Simulation summary

We ran r²SCAN on a vacancy of S next to interstitial H in zinc-blende ZnS in F-43m (charge -1, C2v symmetry, local vibrational mode: the highest of 3, an asymmetric Zn-H-Zn stretch) (remark: the cell may be too small; rough, as the stretch pulls hard on its neighbours) and found that its change in harmonic wavenumber upon deuteration at the defect's H site is -439.0 cm-1 and its harmonic frequency ratio r = ω(H)/ω(D) for deuterium substitution of the defect's hydrogen is 1.409.